1. GaAl3N4 in C222, neutral Al vacancy (site 2 of 2), under -2.4% of biaxial strain in the (110) plane ({100} on the underlying cubic axes), 32-atom cell: DFT (PBEsol) (remark: doubtful: the cell, or its vacuum, may be too small for this result) average outward displacement of the defect's nearest neighbors 0.492 Å, maximum host-atom displacement 0.814 Å
2. rhombohedral BiFeO3 in R3c, neutral Fe-on-Bi antisite, 30-atom cell: DFT (PBE) average outward displacement of the defect's nearest neighbors -0.234 Å, maximum host-atom displacement 0.429 Å
3. In3Ga3Al2N8 in P3m1, #156, neutral indium antisite on the gallium site (site 2 of 3), periodic cell with 48 atoms: DFT (PBE) average outward displacement of the defect's nearest neighbors 0.158 Å, maximum host-atom displacement 0.167 Å
4. Cd2Hg2SeTe3 in R3m, #160, neutral tellurium antisite on the mercury site (next to 3 Se and 1 Te), periodic cell with 32 atoms: DFT (r2SCAN) average outward displacement of the defect's nearest neighbors 0.087 Å, maximum host-atom displacement 0.241 Å
5. SnBiSbTe4 in R3m, #160, neutral tellurium vacancy (next to 3 Sb and 3 Sn), periodic cell with 28 atoms: rev-vdW-DF2 average outward displacement of the defect's nearest neighbors -0.134 Å, maximum host-atom displacement 0.235 Å
6. C49 ZrSi2, neutral silicon vacancy (next to 2 Si and 6 Zr), periodic cell with 30 atoms: DFT (r2SCAN) average outward displacement of the defect's nearest neighbors -0.043 Å, maximum host-atom displacement 0.266 Å
7. wurtzite AlN in P63mc, neutral N vacancy, 36-atom cell: DFT (PBE) average outward displacement of the defect's nearest neighbors -0.028 Å, maximum host-atom displacement 0.033 Å
8. LiZnP in F-43m, #216, neutral lithium vacancy, periodic cell with 24 atoms: DFT (PBEsol) average outward displacement of the defect's nearest neighbors -0.021 Å, maximum host-atom displacement 0.059 Å
9. TaRe in Cmmm, #65, neutral tantalum vacancy, periodic cell with 32 atoms: DFT-LDA average outward displacement of the defect's nearest neighbors -0.049 Å, maximum host-atom displacement 0.080 Å
10. InGa3SeS3 in P3m1, #156, neutral selenium vacancy, periodic cell with 32 atoms: PBE+D3(BJ) average outward displacement of the defect's nearest neighbors -0.214 Å, maximum host-atom displacement 0.222 Å
11. Ni3InBi in P-6m2, #187, neutral bismuth vacancy, periodic cell with 30 atoms: DFT (PBE) average outward displacement of the defect's nearest neighbors -1.093 Å, maximum host-atom displacement 1.093 Å
12. Ge6S2SeTe3 in P1, neutral Ge-on-S antisite (site 1 of 2), 24-atom cell: DFT (PBEsol) average outward displacement of the defect's nearest neighbors -0.013 Å, maximum host-atom displacement 0.104 Å